First-principles data

Task: estimate the PBEsol result for InGa4P2Sb3 (No. 160) (pressurized to 4 GPa).
Answer: lowest ω_opt(Γ) (< 0 if imaginary) 30.32 1/cm

Q: What does HSE06 give for MgAgBi (P63mc)?
A: The calculated bandgap energy is 0.00 eV.

Task: estimate the HSE06 result for SbOF (antimony(III) oxyfluoride) (No. 166).
Answer: calculated bandgap energy 4.62 eV

Task: estimate the HSEsol result for MgCdHg4Te6 (No. 156).
Answer: calculated minimum direct band gap 0.315 eV